DFT results

## three-coordinated Ge defect (2 × Ge, 1 × O neighbors) near the interface of Ge(001) with GeO$_{2}$, 0.9 Å into the Ge from interface 1, total charge +1, reaction: Ge-H + H on an anion → bare Ge + H2
r2SCAN results
remark: one path at one site in one model; the reactants have a lower arrangement; not checked against measurements
energy of the reaction's starting structure, taking an isolated uncharged dangling bond plus free H$_{2}$ plus a hole at the germanium valence-band top as zero: -0.26 eV

## gas-phase electron-impact dissociative ionization e + CH$_{2}$=NH → H⁺ + HCNH + 2e, parent molecule: methanimine
ωB97M-V//ωB97X-D3(BJ) results
thermodynamic energy threshold E$_{thr}$ at 0 K: 17.50 eV

## H-transfer step from adsorbed CH$_{3}$CH to the Mo(111) surface, CH$_{3}$CH* → CH$_{2}$CH* + H*
RPBE//rev-vdW-DF2 results
activation energy from the adsorbed reactant: 0.36 eV

## reaction NiCp2(g) + 2 SiH4(g) → NiSi2(s) + 2 CpH(g) + 3 H2(g)
r²SCAN+rVV10//rev-vdW-DF2 results
remark: this method missed its lab check, putting depositions too far uphill
ΔE$_{rxn}$ (electronic): -1.97 eV
Gibbs free energy change at 200 °C for gaseous reactants and products each at 1 bar: -2.99 eV
Gibbs free energy change at 300 °C for gaseous reactants and products each at 1 bar: -3.21 eV
Gibbs free energy change at 400 °C for gaseous reactants and products each at 1 bar: -3.43 eV

## Si–Si bond-breaking reaction of SiH(SiH$_{3}$)$_{2}$-SiH$_{3}$, a cluster model for silicon, with HF plus HCl in water, with 3 extra waters treated explicitly, 1 mol L⁻¹ preassembled etchant, direct pathway involving no adduct
r²SCAN-D4/SMD//B3LYP-D4 results
remark: this method missed its lab check; the change with temperature is unreliable
log10 k (Eyring, per bond, k in s⁻¹, 80 °C, 1 M preassociated etchant): -7.8

## gas-phase reaction H2O + cyclo[OSiH2OSiH2OSiH2OSiH2] → HOSiH2OSiH2OSiH2OSiH2OH, second reactant: a molecular model of a siloxane ring of four Si; surface modeled: silica
transition-state theory with Eckart tunneling on r²SCAN-D4//ωB97X-D3(BJ) results
remark: not checked against measurements
log10 of the high-pressure-limit rate constant (cm³ molecule⁻¹ s⁻¹) at 100 °C: -27.7
log10 of the high-pressure-limit rate constant (cm³ molecule⁻¹ s⁻¹) at 200 °C: -24.7
log10 of the high-pressure-limit rate constant (cm³ molecule⁻¹ s⁻¹) at 300 °C: -22.7
log10 of the high-pressure-limit rate constant (cm³ molecule⁻¹ s⁻¹) at 400 °C: -21.2

## zinc- and titanium-codoped wurtzite Al$_{0.67}$Sc$_{0.33}$N, with 8.33% and 8.33% of cation sites occupied, respectively, zero stress, single Al$_{24}$Sc$_{16}$Ti$_{4}$Zn$_{4}$N$_{48}$ SQS, monodomain state
r²SCAN+rVV10 results
remark: this method missed its lab check; uncertain, as one strain is very soft
piezoelectric coefficient d$_{31}$: -14.2 pm/V
piezoelectric coefficient d$_{15}$: -2.1 pm/V

## clean Cu(111), reaction RuO4 → RuO3* + O* at a full inhibitor layer of butylphosphonic acid (bound by BuPO3H2 → PC4H10O3* + ½ H2; 5.4 per nm²), less one molecule per cell,, 1.48 nm² supercell, gas pressure 10 Pa
transition-state theory on r²SCAN+rVV10 results
remark: not checked against measurements; from a constrained structure, not a true saddle; the adsorbed precursor is ionized, so this holds only at about one per cell; the inhibitors move aside, over an unknown barrier; the reference layer relaxed to a lower form; the top may be a constrained point on the way into the layer; with estimated vibrations
activation energy for reaction out of the adsorbed state from the Arrhenius equation at 250 °C: 0.50 eV
log10 of the prefactor of the reaction from the adsorbed state in s⁻¹ at 250 °C: 12.1
log10 of the forward rate constant from the adsorbed state (s⁻¹) at 250 °C: 7.2
log10 of the forward turnover frequency in s⁻¹ at 250 °C, neglecting the reverse reaction: 3.4